Compound	System	Theory	Remark	Length of the new H-Ti bond in the product [Å]
amorphous TiO2 with 4.1 OH per nm²	reaction C3H9OSi* + H2 → C3H10OSi + H* at a full inhibitor layer of (dimethylamino)trimethylsilane (bound by SiMe3(NMe2) + H* → SiC3H9* + C2H7N; 3.4 per nm²), 1.46 nm² cell	r2SCAN+rVV10	one patch of a glass that a learned potential made	1.71